Computed values

Within rev-vdW-DF2, an Al(CH$_3$)$_2$ adsorbate on Al-terminated RuAl(100) bearing 14.9 F atoms nm⁻² (1.07 nm² cell) (remark: the surface itself rearranges) is found to have a r(Al–C) within the adsorbate of 1.95 Å and a r(C–H) within the adsorbate of 1.10 Å.